DFT results

Compound & Symmetry & Theory & Volume [Å³/atom] \\
\hline
thortveitite-type Sc2Ge2O7 & C2/m & r²SCAN & 12.5 \\